SrLa2ZnO5 (P4/mbm); r²SCAN; net moment: 0.00 μB per atom
CsFeO2 (Cmce); r2SCAN+U; gain of the lowest order found, collinear or not, over the try's own: 0.0 meV per magnetic atom; gain of a non-collinear order with the crystal held: 0.0 meV per magnetic atom; gain of a non-collinear order over the lowest collinear one: 0.0 meV per magnetic atom; gain of a non-coplanar order over the lowest flat or collinear one: 0.0 meV per magnetic atom; lead of the lowest order, collinear or not, over parallel spins: 242 meV per magnetic atom; magnetisation with spins free to turn: 0.00 T
NiHfS3 (C2/m); r2SCAN+rVV10; energy of formation: -1.15 eV per atom
Mn4Ir2AlB2 (Cmmm); r²SCAN; shear modulus: 126 GPa; Young's modulus: 305 GPa
ScTi2Mn (Cmcm); r²SCAN; density: 4.38 g/cm³; energy above competing phases: 64 meV/atom; cohesive energy: 4.15 eV/atom; states at Fermi level: 1.24 per eV per atom
ZnCo3N4 (P-43m); r²SCAN; energy of formation: 0.21 eV per atom
CuHg3AlO5 (P2_1); r2SCAN+rVV10; largest atomic moment: 0.60 μB; magnetisation: 0.00 T; lead of parallel spins over the best other order: -21 meV per magnetic atom
Ti3BO (Pnma); r²SCAN; volume: 11.5 Å³ per atom
Fe2GaVO6 (R3); HSE; energy of formation: -2.03 eV per atom
NiBTe3 (Pnnm); r2SCAN+rVV10; net moment: 0.00 μB per atom
NbN (100) surface (Fm-3m); r²SCAN; work function: 3.00 eV [measured: NbN (Fm-3m): work function = 4.72 eV (MOCVD film, few at.% C and O)]
SnGeO4 (P-42_1m); r2SCAN+rVV10; net moment: 0.00 μB per atom